DFT results

rev-vdW-DF2 predicts that the reaction Ru(cyclo[CCHCHCHCH])(Cp)* → Ru(Cp)* + cyclo[CCHCHCHCH]* on Al/Ru-terminated RuAl(110) (remark: this method missed its lab check; an adsorbate's ring lies on the surface, and has nearly left its metal; the barrier may be too low, as DFT didn't follow the whole path) has an activation energy (Ea) relative to the adsorbed reactant state of 0.75 eV.
optB88-vdW//rev-vdW-DF2 predicts that the F-transfer step from adsorbed SiF2 to the Ir(100) surface, SiF2* → SiF* + F* (remark: the same calculation in rev-vdW-DF2 missed its lab check) has an activation energy (Ea) relative to the adsorbed reactant state of 1.00 eV and an ETS − E(gas-phase reactant) of -2.34 eV.
RPBE//rev-vdW-DF2 predicts that the reaction Rh(acac)(cod)* → Rh(acac)* + cod* on Rh(111) precovered with 7.6 O per nm² (1.57 nm² cell, acac: acetylacetonate, cod: 1,5-cyclooctadiene) (remark: the layer rearranges into a higher form than its reference, and a lower one may exist; the layer has a lower arrangement that the search missed; the search may have missed a lower arrangement of the layer; only an estimate, as no saddle converged; the reactant is unbound in this method, so this means little) has an activation energy (Ea) relative to the adsorbed reactant state of 1.01 eV.
RPBE//rev-vdW-DF2 gives the reaction Ru(PhEt)(chd)* → Ru(cyclo[CH2CHCHCHCHCH])(PhEt)* + H* on Ru(10-15) precovered with 5.9 O per nm² (1.69 nm² cell, PhEt: ethylbenzene, chd: 1,3-cyclohexadiene) (remark: a bond is so stretched that an adsorbate may be little more than its pieces; the layer rearranges into a higher form than its reference, and a lower one may exist; the search may have missed a lower arrangement of the layer; the reactant is unbound in this method, so this means little; the top lies below the separated reactants or products) an activation energy (Ea) relative to the adsorbed reactant state of -0.04 eV.
RPBE//rev-vdW-DF2 gives the reaction CH2CH(CH2)NC(CH3)NC(CH2)CH2* → CH3CNCH(CH2)CH2* + CH2C(CH2)N* on Al-terminated NiAl(100) an activation energy (Ea) relative to the adsorbed reactant state of 1.15 eV.
r2SCAN+rVV10//rev-vdW-DF2 predicts that CH3CH2I* → C2H5* + I* on Mo(110) already carrying 10.7 × 10¹⁴ O adatoms/cm² (in-plane cell area 1.12 nm²) (remark: the same calculation in rev-vdW-DF2 missed its lab check on clean surfaces' barriers; the layer has a lower arrangement that the search missed; the barrier may be too high, as the path starts above the reactants' lowest state; the layer rearranges into a higher form than its reference, and a lower one may exist) has an activation energy (Ea) relative to the adsorbed reactant state of 0.77 eV, an ETS − E(separately adsorbed products) of 2.35 eV and a ΔETS relative to the clean surface (gas-phase reference for both) of 0.76 eV.